According to DFT-r2SCAN, W at the coincidence interface of Mo(001) with TiN(001) (substituting on the most compressed Mo site, one solute atom per 0.79 nm², matched at 8:9 surface cells, rotated by 45°, TiN strained by -0.7% and -0.7%) (remark: not checked against measurements; an idealized interface, with no sites tried inside the TiN) has a solute segregation energy, referenced to a substitutional site in bulk Mo (negative values favour segregation) of 0.21 eV.
According to DFT-r2SCAN, zinc at the Σ5 (210)[001] symmetric tilt grain boundary in bcc molybdenum (substituting for Mo 0.3 Å from the boundary plane, one solute atom per 0.89 nm²) (remark: this method missed its lab check) has a solute segregation energy, referenced to a substitutional site in bulk Mo (negative values favour segregation) of -0.63 eV.
According to DFT-r2SCAN, Ru at the coincidence interface of Mo(110) with β-Si3N4(0001) (substituting for Mo 1.2 Å from the interface plane, one solute atom per 1.05 nm², matched at 15:2 surface cells, rotated by 19.5°, Si3N4 strained by 3.6% and 1.5%) (remark: not checked against measurements; an idealized interface, with no sites tried inside the Si3N4) has a solute segregation energy, referenced to a substitutional site in bulk Mo (negative values favour segregation) of -1.38 eV.
At the DFT-r2SCAN level, P segregant at the Ta-terminated Mo(110)/WC-type TaN(0001) coincidence interface (substituting on the most open Mo site, one solute atom per 1.05 nm², matched at 15:14 surface cells, rotated by 0.4°, TaN strained by 1.4% and -0.7%) (remark: not checked against measurements; an idealized interface, with no sites tried inside the TaN) shows a solute segregation energy, referenced to a substitutional site in bulk Mo (negative values favour segregation) of -0.39 eV.
At the DFT-r2SCAN level, Ta at the coincidence interface of Mo(110) with Si-terminated 3C-SiC(111) (substituting for Mo 1.0 Å from the interface plane, one solute atom per 0.84 nm², matched at 6:5 surface cells, rotated by 19.5°, SiC strained by 2.3% and 0.2%) (remark: not checked against measurements; an idealized interface, with no sites tried inside the SiC) shows a solute segregation energy, referenced to a substitutional site in bulk Mo (negative values favour segregation) of -0.01 eV.